First-principles data

formula, space group, case, method, remark, highest phonon wavenumber at q = 0 (without LO–TO splitting) [1/cm]
MoIr5Al4 intermetallic, P4/mmm, -, PET-OMAD-S (machine-learned potential), without LO-TO splitting, 420
scandium indium nitride ScIn2N3, P-3m1, -, r²SCAN, without LO-TO splitting, 603
Ge2Si3Sn, I-4m2, at 3 GPa, GGA-PBEsol, without LO-TO splitting, 472
CoGe2, Cmce, -1.5% biaxial strain in the (001) plane, PET-OMat-S (machine-learned potential), without LO-TO splitting, 285